Task: estimate the r2SCAN meta-GGA result for Ca5PtAu2 in Pbam, no. 55.
Answer: unscreened Drude ħω_p 3.04 eV, minimum unscreened plasma energy over polarizations 2.60 eV, lowest plasmon energy 3.31 eV, transparency bandwidth above the plasmon resonance 0.00 eV, Q_LSP (−ε′/ε″) at 633 nm 0.83 and solar absorptance α_s (opaque) 37 %

Task: estimate the r2SCAN meta-GGA result for K4WO5 in P-1.
Answer: volume per atom 18 Å³ per atom

Q: What does r2SCAN+rVV10 give for CsAuTiSe3 in C2/m?
A: The cesium 5p occupation number per atom is 6.0, the barycentre of the filled part of the Cs 5p band referenced to the valence band edge E_v is -8.07 eV, the gold 5d occupation number per atom is 9.5, the barycentre of the filled part of the Au 5d band referenced to the valence band edge E_v is -3.61 eV, the titanium 3d occupation number per atom is 2.7 and the barycentre of the filled part of the Ti 3d band referenced to the valence band edge E_v is -2.11 eV.

Q: What does r2SCAN meta-GGA give for Au5Zn2Ga2 in C2/m, no. 12?
A: The elastic constant C11 is 173 GPa, the elastic constant C12 is 72.1 GPa, the elastic constant C13 is 101 GPa, the elastic constant C22 is 87.0 GPa, the elastic constant C23 is 91.4 GPa and the elastic constant C33 is 158 GPa.